First-principles data

With DFT (PBEsol), we obtain for antisite disorder in orthorhombic platinum silicide PtSi (space group Pnma, #62) (long-range atomic order 0.50, ordered limit 1, random limit 0) (remark: the perfect host distorts too; the lattice partly rebuilt itself on relaxing; a cell changed shape, which a film might not allow; not fully relaxed) a typical Pt–Pt NN distance of 2.78 Å, a typical nearest-neighbor distance from Pt to Si of 2.37 Å and a typical Si–Si NN distance of 2.57 Å.
With scalar-relativistic r2SCAN, we obtain for an isolated pair of neutral B and Cl atoms (lowest electronic state found, classical scattering by the repulsive part of the potential, by centre-of-mass energy) (remark: not checked against measurements) an elastic momentum-transfer cross section Qm at 100 eV of 1.97 Å², an elastic momentum-transfer cross section Qm at 300 eV of 0.958 Å², an elastic momentum-transfer cross section Qm at 1000 eV of 0.378 Å² and an elastic momentum-transfer cross section Qm at 3000 eV of 0.137 Å².